Simulation summary

MoTaS₄ (P6̄m2), point defect Mo_S× (next to 3 Mo), 24-atom cell, from the pure elements by LAK (remark: doubtful: it includes the strain energy of another functional's geometry) -> formation energy 3.88 eV
WZ indium phosphide, point defect V_In×, 36-atom cell, In-rich by BLYP (remark: doubtful: it includes the strain energy of another functional's geometry) -> formation energy 3.38 eV
InAlMg₂ (P2/m), point defect Al_Mg× (next to 4 Al, 2 In and 6 Mg), 32-atom cell, from the pure elements by PBE (remark: doubtful: it includes the strain energy of another functional's geometry) -> formation energy 0.22 eV
Al₂Se₂ClBr (Pmm2), point defect Liᵢ×, under -1.2% of biaxial strain in the (001) plane (on the ordered crystal's own axes), 24-atom cell, from the pure elements by r2SCAN+D3(BJ) (remark: doubtful: it includes the strain energy of another functional's geometry) -> formation energy -0.32 eV
Lu2CdS4 (Fd-3m), neutral Lu vacancy, 28-atom cell, from the pure elements by r2SCAN (remark: doubtful: it includes the strain energy of another functional's geometry) -> formation energy 10.07 eV
barium stannate (Cmmm), point defect V_O× (site 1 of 2), under -1.2% of biaxial strain in the (110) plane, 30-atom cell, from the pure elements by PBE+D3 (remark: doubtful: it includes the strain energy of another functional's geometry) -> formation energy 3.60 eV
lead scandium niobate (Amm2), point defect Cuᵢ×, 30-atom cell, from the pure elements by r2SCAN+rVV10 -> formation energy 3.07 eV
ZrHfN₂I₂ (R3m), point defect V_Zr×, 24-atom cell, from the pure elements by PBEsol (remark: doubtful: it includes the strain energy of another functional's geometry) -> formation energy 9.48 eV
Hf3TiC4 (Cmmm), neutral Hf vacancy (site 1 of 2), 32-atom cell, from the pure elements by BLYP (remark: doubtful: it includes the strain energy of another functional's geometry) -> formation energy 8.21 eV
LiNa₃I₄ (P4̄3m), point defect Cuᵢ×, 32-atom cell, from the pure elements by PET-OMat-S (machine-learned potential) -> formation energy 1.88 eV
Ga₄SeS₃ (Pm), point defect V_Ga× (site 4 of 4), 32-atom cell, from the pure elements by PBEsol -> formation energy 2.77 eV
zeta-Nb₄C₃, point defect V_C× (site 2 of 2), 28-atom cell, Nb-rich by PBE (remark: doubtful: it includes the strain energy of another functional's geometry) -> formation energy -0.46 eV